HISS gives the H-C pair (H(i)–C(O)) in α-Al2O3 (R-3c) (spin magnetic moments of 0 and 1 μB in charge states +1 and 0, respectively) (remark: a lower electronic state was found; one vibration describes it poorly; such values missed their lab check) a Huang Rhys factor (charge +1, from the geometry of charge 0) of 26, an effective phonon energy (charge +1, along the +1/0 configuration coordinate) of 74 meV, a Huang Rhys factor (charge 0, from the geometry of charge +1) of 83 and an effective phonon energy (charge 0, along the +1/0 configuration coordinate) of 62 meV.
DD-r²SCAN gives the vacancy-Ge pair (Va(O)–Ge(Si)) in α-quartz SiO2 (P3_221) (μ_tot(q = +1) = 1 μB, μ_tot(q = 0) = 0 μB, q = +1 in a metastable atomic configuration) (remark: one charge is never the lowest (negative U); one vibration describes it poorly; such values missed their lab check) a Huang Rhys factor (charge +1, from the geometry of charge 0) of 46, an effective phonon energy (charge +1, along the +1/0 configuration coordinate) of 52 meV, a Huang Rhys factor (charge 0, from the geometry of charge +1) of 86, an effective phonon energy (charge 0, along the +1/0 configuration coordinate) of 38 meV and an emission width at 0 K (hole capture at charge 0) of 0.56 eV.
HSE gives N substituting for O in rutile GeO2 (P4_2/mnm) (spin magnetic moments of 0 and 1 μB in charge states +3 and +2, respectively) (remark: it has rearranged away from the named sites; one charge is never the lowest (negative U); the same atoms are lower as another defect; a lower electronic state was found; one vibration describes it poorly; such values missed their lab check) a Huang Rhys factor (charge +3, from the geometry of charge +2) of 36, an effective phonon energy (charge +3, along the +3/+2 configuration coordinate) of 52 meV and an effective phonon energy (charge +2, along the +3/+2 configuration coordinate) of 42 meV.
r²SCAN gives Sb substituting for Y in cubic Y2O3 (Ia-3) (Y site with O coordination number 6 and average bond distance 2.28 Å, supercell moment 0 μB for charge -2, 1 μB for charge -3) (remark: it has rearranged away from the named sites; one charge is never the lowest (negative U); one vibration describes it poorly; one charge would lose its carrier to a band; from an extrapolated curve; such values missed their lab check) a Huang Rhys factor (charge -3, from the geometry of charge -2) of 92.
DD-r²SCAN gives Ge on Si's site next to Hf on Si's site in beta-Si3N4 (P63/m) (net spin 1 μB at charge -1 and 0 μB at charge -2, in a metastable form at charge -1) (remark: it has rearranged away from the named sites; one charge is never the lowest (negative U); one vibration describes it poorly; such values missed their lab check) a Huang Rhys factor (charge -1, from the geometry of charge -2) of 63, an effective phonon energy (charge -1, along the -1/-2 configuration coordinate) of 22 meV, a Huang Rhys factor (charge -2, from the geometry of charge -1) of 68, an effective phonon energy (charge -2, along the -1/-2 configuration coordinate) of 18 meV, an emission width at 0 K (electron capture at charge -1) of 0.41 eV and an emission width at 0 K (hole capture at charge -2) of 0.40 eV.
r²SCAN predicts that Tc substituting for Zr in m-ZrO2 (spin magnetic moments of 1 and 2 μB in charge states -2 and -3, respectively) (remark: the spin is unsure; a lower electronic state was found; one charge is never the lowest (negative U); one vibration describes it poorly; one charge would lose its carrier to a band; such values missed their lab check) has a Huang Rhys factor (charge -2, from the geometry of charge -3) of 61, an effective phonon energy (charge -2, along the -2/-3 configuration coordinate) of 24 meV and an effective phonon energy (charge -3, along the -2/-3 configuration coordinate) of 25 meV.
r²SCAN gives F on O's site in HfSiO4 (I41/amd) (net spin 0 μB at charge +1 and 1 μB at charge 0) (remark: one charge is never the lowest (negative U); one vibration describes it poorly; from an extrapolated curve; such values missed their lab check) a Huang Rhys factor (charge 0, from the geometry of charge +1) of 50.
r²SCAN predicts that N on As's site next to interstitial H in zinc-blende GaAs (F-43m) (net spin 1 μB at charge 0 and 0 μB at charge -1, in a metastable form at charge 0) (remark: one vibration describes it poorly; from an extrapolated curve; such values missed their lab check) has a Huang Rhys factor (charge 0, from the geometry of charge -1) of 49.